Compound; Space group; System; Theory; Remark; Highest zone-center phonon frequency [cm⁻¹]
CdHg2In3Sb3O3; Cm; -; MACE-MPA-0 (machine-learned potential); without LO-TO splitting; 549
monoclinic Mo1 S4 Zr1; Cm, monoclinic; -; GFN1-xTB (tight binding); "doubtful: it relaxed to a cell whose proportions differ from the given one's by over 8%; without LO-TO splitting"; 342
rhombohedral Cr1 V4; R3̄m, rhombohedral; shear strain of +2.25% between the [112̄0] and [0001] directions; r2SCAN; without LO-TO splitting; 279
cubic Cd1 Cs2 F6 Na1; Fm3̄m, cubic; (001) in-plane biaxial strain of +1.2%; PBEsol; without LO-TO splitting; 394
tetragonal Al1 C2 Hf1; P4/mmm, tetragonal; -; HSE06; without LO-TO splitting; 660
monoclinic Ge1 Pb1 Se2 Sn2 Te2; Pm, monoclinic; (001) in-plane biaxial strain of +1.6%; r²SCAN+rVV10; without LO-TO splitting; 194
Zr3NiAuCuAl3; P-6; -; PET-OMat-S (machine-learned potential); without LO-TO splitting; 323
tetragonal Au3 Hf2 Mg1; P4/mmm, tetragonal; 2.5 GPa; HSE06; without LO-TO splitting; 242
tetragonal Be1 Cl2; I4̄2d, tetragonal; -; r2SCAN; without LO-TO splitting; 580
Zr2PdSi2; Immm; -; PET-OMat-S (machine-learned potential); without LO-TO splitting; 414
tetragonal Al1 Mg3 Pd4; I4/mmm, tetragonal; -; PET-OMat-S (machine-learned potential); without LO-TO splitting; 303
tetragonal Be1 Hg2 Se5 Zn2; I4̄m2, tetragonal; uniaxial [100] strain of +2.4%; PET-OMAD-S+D3(BJ) (machine-learned potential); without LO-TO splitting; 476
tetragonal Ga6 La1 Rh1; P4/mmm, tetragonal; -; PBEsol; without LO-TO splitting; 261
trigonal Cd2 Mg1 Se6 Zn3; P3m1, trigonal; -; PBEsol; without LO-TO splitting; 313
tetragonal ordered Pd₄Te₀.₅S₀.₅; P4̄, tetragonal; (001) in-plane biaxial strain of -0.8%; CHGNet 0.3.0 (machine-learned potential); without LO-TO splitting; 244
orthorhombic ordered In₀.₂₅Al₀.₇₅Sb; Pmm2, orthorhombic; -; PBEsol+D3(BJ); without LO-TO splitting; 342
tetragonal Al7 Pd5; I4mm, tetragonal; -; SevenNet-l3i5 (machine-learned potential); without LO-TO splitting; 324
cubic Au1 Ga1 Zr1; F4̄3m, cubic; -; PBEsol; without LO-TO splitting; 197
tetragonal Rh1 Ru1 Ta2; P4/mmm, tetragonal; -; PET-OMat-S (machine-learned potential); without LO-TO splitting; 166
orthorhombic Ge2 Ta1; Fddd, orthorhombic; -; HSE06; without LO-TO splitting; 282
triclinic Cs1 S2 Sn1 Te1; P1, triclinic; -; r2SCAN; without LO-TO splitting; 449
trigonal Ag2 Pb1 Se2; P3̄m1, trigonal; -; BLYP; without LO-TO splitting; 140
trigonal ordered Cd₀.₅Zn₀.₅S₀.₅Se₀.₅; P3m1, trigonal; (0001) in-plane biaxial strain of -2.4%; Stillinger-Weber (force field); without LO-TO splitting; 435
orthorhombic Ag1 Cu3 Ni1; Imm2, orthorhombic; (001) in-plane biaxial strain of -3%; PBEsol; without LO-TO splitting; 276